Computed values

Compound, Symmetry, System, Theory, Remark, Result
Cu2Ga2SSe3, #5, "neutral S-site vacancy, 32 atoms per supercell", GGA-PBE, -, mean radial displacement of the defect's first coordination shell (positive outward) 0.143 angstrom; maximum host-atom displacement 0.755 angstrom
Li5CuO2S, #123, "neutral S-site vacancy, 36 atoms per supercell", GGA-PBE, -, mean radial displacement of the defect's first coordination shell (positive outward) 0.022 angstrom; maximum host-atom displacement 0.080 angstrom
Pb2SSe, #123, "neutral Se-on-Pb antisite (next to 4 S and 2 Se), 32 atoms per supercell", GGA-PBEsol, -, mean radial displacement of the defect's first coordination shell (positive outward) 0.024 angstrom; maximum host-atom displacement 0.320 angstrom
B20 PtAl, #198, "neutral Al-on-Pt antisite, 32 atoms per supercell", r²SCAN, -, mean radial displacement of the defect's first coordination shell (positive outward) 0.124 angstrom; maximum host-atom displacement 0.144 angstrom
BiSbSeTe2, #160, "neutral Bi-site vacancy, 35-atom supercell at +2.4% (0001) epitaxial strain", PBE+D3(BJ), -, mean radial displacement of the defect's first coordination shell (positive outward) 0.063 angstrom; maximum host-atom displacement 0.135 angstrom
HfMoN2, #187, "neutral Hf-on-Mo antisite, 36 atoms per supercell", GGA-PBEsol, -, mean radial displacement of the defect's first coordination shell (positive outward) 0.050 angstrom; maximum host-atom displacement 0.055 angstrom
MgZnO2, #115, "neutral Zn-site vacancy, 32 atoms per supercell", GGA-PBE, -, mean radial displacement of the defect's first coordination shell (positive outward) 0.255 angstrom; maximum host-atom displacement 0.257 angstrom
ThRu2B2, #70, "neutral B-site vacancy, 30 atoms per supercell", r²SCAN, -, mean radial displacement of the defect's first coordination shell (positive outward) -0.160 angstrom; maximum host-atom displacement 0.297 angstrom
MnPtGa, #194, "neutral Ga-site vacancy, 36 atoms per supercell", GGA-PBEsol, -, mean radial displacement of the defect's first coordination shell (positive outward) -0.151 angstrom; maximum host-atom displacement 0.928 angstrom
W2IrPt, #25, "neutral Pt-on-W antisite (site 2 of 2), 32 atoms per supercell", GGA-PBE, -, mean radial displacement of the defect's first coordination shell (positive outward) 0.012 angstrom; maximum host-atom displacement 0.040 angstrom
AlF3 (aluminum fluoride), #221, "neutral F-site vacancy, 32 atoms per supercell", GGA-PBE, -, mean radial displacement of the defect's first coordination shell (positive outward) -0.023 angstrom; maximum host-atom displacement 0.034 angstrom
CaMg2, P63/mmc, "neutral Mg vacancy (12-fold site), 36-atom cell", r²SCAN, -, mean radial displacement of the defect's first coordination shell (positive outward) 0.010 angstrom; maximum host-atom displacement 0.046 angstrom
HgZn3S4, P3m1, "neutral S vacancy (site 6 of 8), 48-atom cell", GGA-PBEsol, -, mean radial displacement of the defect's first coordination shell (positive outward) -0.205 angstrom; maximum host-atom displacement 0.624 angstrom
InGaO3, #194, "neutral In-on-Ga antisite, 30 atoms per supercell", GGA-PBE, -, mean radial displacement of the defect's first coordination shell (positive outward) 0.134 angstrom; maximum host-atom displacement 0.149 angstrom
In4GaSb5, I-4, "neutral In-on-Sb antisite (next to 4 In), 30-atom cell", GGA-PBE, -, mean radial displacement of the defect's first coordination shell (positive outward) -0.015 angstrom; maximum host-atom displacement 0.132 angstrom
HfTiSiGe, #1, "neutral Hf-site vacancy (next to 3 Ge and 4 Si), 32 atoms per supercell", GGA-PBEsol, -, mean radial displacement of the defect's first coordination shell (positive outward) -0.150 angstrom; maximum host-atom displacement 0.272 angstrom
BiTe (bismuth monotelluride), #164, "neutral Bi-site vacancy (site 2 of 3), 36 atoms per supercell", PBE+D3(BJ), -, mean radial displacement of the defect's first coordination shell (positive outward) -0.066 angstrom; maximum host-atom displacement 0.215 angstrom
BaSrTi2O6 (BST50), #107, "neutral Ti-site vacancy, 30 atoms per supercell", GGA-PBEsol, -, mean radial displacement of the defect's first coordination shell (positive outward) 0.105 angstrom; maximum host-atom displacement 0.196 angstrom
NaLaBiI, #123, "neutral I-on-Bi antisite, 32 atoms per supercell", GGA-PBE, -, mean radial displacement of the defect's first coordination shell (positive outward) 0.167 angstrom; maximum host-atom displacement 0.204 angstrom
antifluorite Mg2Ge, Fm-3m, "neutral Ge-on-Mg antisite, 24-atom cell", r²SCAN, -, mean radial displacement of the defect's first coordination shell (positive outward) 0.014 angstrom; maximum host-atom displacement 0.014 angstrom
Zr3HfO8, #115, "neutral Zr-on-Hf antisite, 48 atoms per supercell", GGA-PBEsol, -, mean radial displacement of the defect's first coordination shell (positive outward) 0.019 angstrom; maximum host-atom displacement 0.019 angstrom
BaZrO3 (barium zirconate), #140, "neutral Ba-site vacancy, 30 atoms per supercell", GGA-PBE, -, mean radial displacement of the defect's first coordination shell (positive outward) 0.071 angstrom; maximum host-atom displacement 0.138 angstrom
Na3BiO4, #13, "neutral Bi-site vacancy, 32 atoms per supercell", r²SCAN, -, mean radial displacement of the defect's first coordination shell (positive outward) 0.224 angstrom; maximum host-atom displacement 0.310 angstrom
TiSi3O8, #12, "neutral O-site vacancy (site 3 of 3), 36 atoms per supercell", GGA-PBE, -, mean radial displacement of the defect's first coordination shell (positive outward) -0.026 angstrom; maximum host-atom displacement 0.070 angstrom
6H-perovskite Ba3CaRu2O9, -, "neutral Ba-site vacancy (site 1 of 2), 30 atoms per supercell", r²SCAN, -, mean radial displacement of the defect's first coordination shell (positive outward) 0.035 angstrom; maximum host-atom displacement 0.202 angstrom
Sr3ZrTi2O9, #164, "neutral Sr-site vacancy (site 2 of 2), 30 atoms per supercell", DFT-LDA, "doubtful: the cell, or its vacuum, may be too small for this result", mean radial displacement of the defect's first coordination shell (positive outward) 0.054 angstrom
ullmannite-type NiSbSe, -, "neutral Sb-site vacancy, 24 atoms per supercell", GGA-PBEsol, -, mean radial displacement of the defect's first coordination shell (positive outward) 0.062 angstrom; maximum host-atom displacement 0.111 angstrom
Ba2LaCu3O6, #123, "neutral Ba-site vacancy, 24 atoms per supercell", GGA-PBEsol, -, mean radial displacement of the defect's first coordination shell (positive outward) 0.012 angstrom; maximum host-atom displacement 0.286 angstrom
Ga4TeSeS2, #156, "neutral S-site vacancy (site 1 of 2), 32 atoms per supercell", PBE+D3(BJ), -, mean radial displacement of the defect's first coordination shell (positive outward) -0.133 angstrom; maximum host-atom displacement 0.133 angstrom
WSeS (tungsten sulfoselenide), #164, "neutral W-site vacancy (next to 6 S), 36 atoms per supercell", PBE+D3(BJ), -, mean radial displacement of the defect's first coordination shell (positive outward) 0.017 angstrom; maximum host-atom displacement 0.310 angstrom
Cs4HgCdTe2, #166, "neutral Hg-on-Cd antisite, biaxially strained by -2% in the (0001) plane ({111} in cubic notation), cell of 32 atoms", GGA-PBE, -, mean radial displacement of the defect's first coordination shell (positive outward) -0.005 angstrom; maximum host-atom displacement 0.012 angstrom
Zn3S2Se, #8, "neutral Zn-site vacancy (site 5 of 6), 36 atoms per supercell", GGA-PBEsol, -, mean radial displacement of the defect's first coordination shell (positive outward) -0.083 angstrom; maximum host-atom displacement 0.227 angstrom